Simulation summary

| compound | functional | remark | result |
|---|---|---|---|
| CuI, doped with 10^16 cm⁻³ Li, grown at 350 °C with anion share 0.69 | VASP (PBEsol with hybrid band edges) | - | log10 of the holes per cm³ 19.05; acceptor level 0.150 eV; log10 of the compensating charge per cm³ 18.18; supersaturation -0.672 eV |
| P-doped ZnTe (10^19.1 cm⁻³) grown at 1000 °C with an anion share of 0.2 | Our DFT code (r2SCAN) | - | log10 of the holes per cm³ 19.10; acceptor level 0.0447 eV; supersaturation -0.744 eV |
| WSe2, doped with 10^20.6 cm⁻³ Ta, grown at 950 °C with anion share 0.8 | VASP (PBEsol) | - | log10 of the holes per cm³ 20.60; acceptor level 0.0789 eV; supersaturation -0.232 eV |
| GaSe, doped with 10^17.5 cm⁻³ Zn, grown at 900 °C with anion share 1 | VASP (PBEsol with hybrid band edges) | - | log10 of the holes per cm³ 15.40; log10 of the solubility per cm³ 18.09; supersaturation -0.244 eV |
| germanium containing 10^20.2 gallium atoms per cm³ and grown at 875 °C | VASP (PBEsol) | - | log10 of the holes per cm³ 20.20; supersaturation -0.611 eV |
| Ti-doped WS2 (10^15.6 cm⁻³) grown at 900 °C with an anion share of 0 | VASP (PBEsol) | - | log10 of the holes per cm³ 15.44; supersaturation -0.483 eV |
| P-doped CdTe (10^16.8 cm⁻³) grown at 410 °C with an anion share of 0.42 | HSE (33% exact exchange) defect energies in mass action | - | log10 of the holes per cm³ 16.77; log10 of the solubility per cm³ 15.93; supersaturation 0.235 eV |
| SnS, doped with 10^18.8 cm⁻³ Na, grown at 400 °C with anion share 1 | Our DFT code (r2SCAN) | - | log10 of the holes per cm³ 19.80; acceptor level 0.00141 eV; supersaturation -0.321 eV |
| aluminum-doped 4H-SiC with a doping concentration of 10^18.75 cm⁻³, grown at 1900 °C and anion share 1 | Our DFT code (r2SCAN) | - | log10 of the holes per cm³ 18.03; log10 of the compensating charge per cm³ 12.66; supersaturation -1.31 eV |
| CuInSe2, doped with 10^20.5 cm⁻³ Cd, grown at 900 °C with anion share 1 and copper share 1 | VASP (PBEsol with hybrid band edges) | - | log10 of the holes per cm³ 17.71; supersaturation -0.343 eV |
| Ge-doped AlSb (10^18.5 cm⁻³) grown at 800 °C with an anion share of 0 | VASP (PBEsol) | - | log10 of the holes per cm³ 18.50; acceptor level 0.0287 eV; supersaturation -0.662 eV |
| P-doped MoS2 (10^17.85 cm⁻³) grown at 680 °C with an anion share of 0.75 | VASP (PBEsol) | - | log10 of the holes per cm³ 17.52; log10 of the solubility per cm³ 17.21; supersaturation 0.128 eV |
| GaSb, doped with 10^20.1 cm⁻³ Zn, grown at 700 °C with anion share 0.8 and 10^−1 bar of hydrogen, annealed at 400 °C | VASP (PBEsol) | - | log10 of the holes per cm³ 20.10; acceptor level 0.0105 eV; log10 of the solubility per cm³ 20.76; supersaturation -0.492 eV |
| Si with 25% Ge, doped with 10^20.11 cm⁻³ Ga, grown at 600 °C | Our DFT code (r2SCAN) | - | log10 of the holes per cm³ 20.11; acceptor level 0.0320 eV; supersaturation 0.0754 eV |
| Ge, doped with 10^20.2 cm⁻³ Al, grown at 720 °C | Our DFT code (r2SCAN) | - | log10 of the holes per cm³ 20.20; acceptor level 0.00709 eV; supersaturation -0.367 eV |
| MgTe, doped with 10^19.4 cm⁻³ N, grown at 300 °C with anion share 0.7 and 10^0 bar of hydrogen | Our DFT code (r2SCAN) | - | log10 of the holes per cm³ 13.95; supersaturation 0.487 eV |
| Nb-doped MoS2 (10^19.78 cm⁻³) grown at 400 °C with an anion share of 0 | Our DFT code (r2SCAN) | - | log10 of the holes per cm³ 19.78; supersaturation 0.244 eV |
| 4H-SiC, doped with 10^20.24 cm⁻³ Al, grown at 2200 °C with anion share 1 and 10^−1 bar of hydrogen, annealed at 1200 °C | HSE06 defect energies in mass action | hydrogen from H2 or its compound with the anion, whichever gives it the lower chemical potential | log10 of the holes per cm³ 19.28; log10 of the solubility per cm³ 20.30; supersaturation -0.0581 eV |
| silicon containing 10^20.12 gallium atoms per cm³ and grown at 1100 °C | VASP (PBEsol with hybrid band edges) | - | log10 of the holes per cm³ 20.12; log10 of the solubility per cm³ 19.88; supersaturation 0.134 eV |
| GaP grown in a hydrogen ambient (10^−2 bar, 500 °C, anion share 0.6) with Zn at a doping level of 10^17.2 cm⁻³ and given a post-growth anneal at 500 °C | Our DFT code (r2SCAN) | - | log10 of the holes per cm³ 17.16; acceptor level 0.0431 eV; supersaturation -0.666 eV |
| ZnTe with 10% CdTe, doped with 10^20 cm⁻³ P, grown at 650 °C with anion share 0 and 10^−1 bar of hydrogen, annealed at 400 °C | VASP (PBEsol) | - | log10 of the holes per cm³ 20.00; acceptor level 0.0452 eV; log10 of the compensating charge per cm³ 15.22; supersaturation 0.0415 eV |
| Be-doped GaAs (10^20.1 cm⁻³) grown at 900 °C with an anion share of 0.56 | VASP (PBEsol with hybrid band edges) | - | log10 of the holes per cm³ 20.06; acceptor level 0.0202 eV; log10 of the solubility per cm³ 20.31; supersaturation -0.0665 eV |
| InAs grown in a hydrogen ambient (10^−1 bar, 900 °C, anion share 0.66) with Zn at a doping level of 10^19.38 cm⁻³ and given a post-growth anneal at 450 °C | Our DFT code (r2SCAN) | - | log10 of the holes per cm³ 19.38; log10 of the compensating charge per cm³ 15.23; log10 of the solubility per cm³ 20.70; supersaturation -0.576 eV |
| GaSb with dopant densities of 10^19 cm⁻³ for Mg and 10^17.5 cm⁻³ for O after growth at 550 °C with anion share 0.5 | VASP (PBEsol) | - | log10 of the holes per cm³ 19.37; log10 of the compensating charge per cm³ 13.61; supersaturation 1.32 eV |